W$_{2}$MoN$_{3}$ (R32), neutral Mo monovacancy (VMo), simulation box of 24 atoms; PBEsol; density of states within about 0.4 eV of the Fermi energy: 0.420 states/eV per atom